Compound; Space group; Theory; Remark; Largest atomic moment [μB]; Magnetisation [T]; Size of the spin polarisation at Fermi level [%]; Lead of parallel spins over the best other order [meV per magnetic atom]
TiMnSn; P4/nmm, tetragonal; DFT (r2SCAN); -; 3.71; 0.61; 69; 8.4
Os7Si; P-6m2, hexagonal; DFT (r2SCAN); the magnetic order is undecided; 0.09; 0.06; 11; 0.5